* ScVSi2 [Pmn21], (1 0 0) surface, slab thickness = 5.4 Å: rSCAN work function 4.0 eV
* Hf2ZrC3 [Immm], N atom occupying a C lattice site (N_C) (site 2 of 2), 1 out of 15: PBE substitution energy E_sub -2.1 eV
* Ge2SiC [R3m], (11-20) surface, slab thickness = 5.3 Å: PET-OMAD-S (machine-learned potential) surface energy per unit area 0.9 J m-2
* Cd2SnO4 [Pbam], neutral Cd-on-Sn antisite, 28-atom cell, from the pure elements: PBEsol defect formation energy 5.1 eV
* Rh3Te4 [C2/m], (0 0 1) surface, slab thickness = 11.8 Å: PET-MAD-S 1.6 (machine-learned potential) surface energy per unit area 1.1 J m-2
* AlSb [Cmcm], (1 1 0) surface, slab thickness = 16.7 Å: PBE density of states within about 0.2 eV of the Fermi energy 0.403 states/eV per atom
* Ni4AuCuSn2 [R-3m], neutral Ni-site vacancy (V_Ni) (next to 1 Au, 3 Cu, 6 Ni and 4 Sn), 32-atom cell, chemical potentials of the pure elements: PET-OMat-S (machine-learned potential) defect formation energy 0.1 eV
* CdHfO3 [C2/m]: SevenNet-l3i5 (machine-learned potential) average volume per atom 14 Å3/atom
* NbW3S3Se4Te [Cm]: LDA theoretical band-gap energy 0.0 eV
* Fe6Co5Ni [Pmmm], neutral Co-site vacancy (V_Co) (site 1 of 3), supercell of 24 atoms: PBE mean outward displacement of first-shell atoms from the defect site -0.099 Å, max. displacement of host atoms 0.107 Å
* Au [Im-3m]: r2SCAN density of states within about 0.4 eV of the Fermi energy 0.271 states/eV per atom
* 4H-Ag [P63/mmc], (0001) surface, slab thickness = 16.9 Å: LDA density of states within about 0.2 eV of the Fermi energy 0.296 states/eV per atom
* Ca3AsPO8 [R3m]: PBEsol max. Γ phonon freq. (computed cell) 1034 1/cm
* MnNi2Cl6 [C2/m], two-dimensional structure, 1 layer thick: rev-vdW-DF2 cleavage energy E_cl 0.2 J m-2
* HfZrO4 [P21/m], neutral Hf vacancy, 24-atom cell: PBE0@PBE theoretical largest gap near E_F 3.385 eV, theoretical electronic gap between occupied and empty levels 2.115 eV, M_tot per cell 4 μ_B, max. atomic spin moment m_s 0.412 μ_B
* InAl2SbAs2 [Imm2], (100) surface, 10.5 Å film: HSE06 CBM depth below vacuum 4.1 eV